First-principles data

[MACE-MPA-0 (machine-learned potential)] BeZn₄Se₃Te₂ (space group Imm2, No. 44), Li dopant on a Zn site (site 2 of 4), 1 in every 12 substituted: substitutional energy = -0.52 eV
[OFR2] TaAsO5 (space group P4/n), (100) surface, 16.6 Å film: ionisation energy = 7.53 eV
[BEEF-vdW] LaMnIn₅ (space group P4/mmm, No. 123), Hg dopant on an In site (12-fold site), 1 in every 20 substituted (remark: doubtful: it includes the strain energy of another functional's geometry): substitutional energy = 0.21 eV
[r²SCAN] TaMo₂ (space group P-3m1, No. 164), Mn dopant on a Mo site (next to 2 Mo and 6 Ta), 1 in every 24 substituted: substitutional energy = 0.69 eV